According to HSE06, NaGeO6I (#149) (-3% biaxial strain in the (0001) plane) has a minimum optical phonon frequency ω_min at the Γ point (imaginary modes negative) of 152.2 cm-1.
At the PBEsol level, cubic caesium cadmium chloride shows a minimum optical phonon frequency ω_min at the Γ point (imaginary modes negative) of 48.85 cm-1.